Simulation summary

| Compound | Space group | Method | Result |
|---|---|---|---|
| In3 Pt12 Rh1 | P4/mmm, No. 123 | r2SCAN | sizes of spin moments (with spin-orbit coupling, Rh) 0.83 μB; net spin moment (with spin-orbit coupling) 1.80 μB per formula unit |
| CaAg2US4 | Cm | r2SCAN | sizes of spin moments (with spin-orbit coupling, U) 1.79 μB; net spin moment (with spin-orbit coupling) 1.88 μB per formula unit |
| Co1 In3 La3 Sn2 | P-62m, No. 189 | r2SCAN | sizes of spin moments (with spin-orbit coupling, Co) 1.54 μB |
| Cl8 Pu2 Rb1 Tl1 | P2/m, No. 10 | r²SCAN+rVV10 | sizes of spin moments (with spin-orbit coupling, Pu) 4.50 μB |
| Na2CdUBr8 | P2/m | r²SCAN+U | sizes of spin moments (with spin-orbit coupling, U) 1.84 μB; net spin moment (with spin-orbit coupling) 1.90 μB per formula unit |
| Mn1 Pt2 Ti1 | Pmmm, No. 47 | r2SCAN | sizes of spin moments (with spin-orbit coupling, Ti) 0.33 μB; sizes of spin moments (with spin-orbit coupling, Mn) 3.93 μB |
| Co3Rh2Ir4 | C2/m | r2SCAN | sizes of spin moments (with spin-orbit coupling, Co) 2.05 μB; sizes of spin moments (with spin-orbit coupling, Rh) 0.21 μB; net spin moment (with spin-orbit coupling) 7.18 μB per formula unit |
| Ca1 Mg1 Np2 O8 | Cmmm, No. 65 | r2SCAN | sizes of spin moments (with spin-orbit coupling, Np) 0.86 μB |
| Au1 Cl6 Hg1 Rb2 | C2/m, No. 12 | r²SCAN+rVV10 | sizes of spin moments (with spin-orbit coupling, Au) 0.40 μB |
| Ag2 Au1 Br8 Sr1 | P2/m, No. 10 | r²SCAN+rVV10 | sizes of spin moments (with spin-orbit coupling, Ag) 0.15 μB; net spin moment (with spin-orbit coupling) 0.99 μB per formula unit |
| UZr3N4 | P2/c | r2SCAN | sizes of spin moments (with spin-orbit coupling, U) 0.98 μB |
| V3WFe2 | Cmmm | r2SCAN | sizes of spin moments (with spin-orbit coupling, V) 1.08 μB; sizes of spin moments (with spin-orbit coupling, W) 0.39 μB; net spin moment (with spin-orbit coupling) 1.19 μB per formula unit |
| Ca1 Cs4 O12 Pu3 | Im-3m, No. 229 | r2SCAN | sizes of spin moments (with spin-orbit coupling, Pu) 1.85 μB; net spin moment (with spin-orbit coupling) 5.64 μB per formula unit |
| Br5 Co1 Tl3 | I4/mcm, No. 140 | r²SCAN+U+rVV10 | sizes of spin moments (with spin-orbit coupling, Co) 2.58 μB |
| Co5 Ni4 Pt1 | P1, No. 1 | r2SCAN | sizes of spin moments (with spin-orbit coupling, Co) 2.00 μB; sizes of spin moments (with spin-orbit coupling, Ni) 0.77 μB; sizes of spin moments (with spin-orbit coupling, Pt) 0.37 μB; net spin moment (with spin-orbit coupling) 12.54 μB per formula unit |
| I6 Mn1 Rb2 Sr1 | R-3, No. 148 | r²SCAN+U+rVV10 | sizes of spin moments (with spin-orbit coupling, Mn) 4.63 μB |
| Ba2 Fe1 O6 Pt1 | R-3m, No. 166 | r²SCAN+U | sizes of spin moments (with spin-orbit coupling, Fe) 3.82 μB; net spin moment (with spin-orbit coupling) 0.66 μB per formula unit |
| Cu1 Pt9 Rh2 | P4/mmm, No. 123 | r2SCAN | sizes of spin moments (with spin-orbit coupling, Rh) 0.16 μB |
| K2NpO2Cl4 | C2/m | r²SCAN+U | sizes of spin moments (with spin-orbit coupling, Np) 0.74 μB; net spin moment (with spin-orbit coupling) 0.92 μB per formula unit |
| Sb3 Sc5 | Pnma, No. 62 | r2SCAN | sizes of spin moments (with spin-orbit coupling, Sc) 0.00 μB |
| Eu1 O6 Ta2 | P4/mmm, No. 123 | r2SCAN | sizes of spin moments (with spin-orbit coupling, Eu) 6.63 μB |
| O4 Pd1 Pu1 | P2_1/c, No. 14 | r²SCAN+U | sizes of spin moments (with spin-orbit coupling, Pd) 0.41 μB; sizes of spin moments (with spin-orbit coupling, Pu) 2.66 μB |
| Cu2 Li2 Pa1 Te4 | C2/m, No. 12 | r²SCAN+rVV10 | sizes of spin moments (with spin-orbit coupling, Pa) 0.76 μB |
| Ac2 Np1 S6 Tl3 | C2/m, No. 12 | r²SCAN+rVV10 | sizes of spin moments (with spin-orbit coupling, Np) 3.48 μB |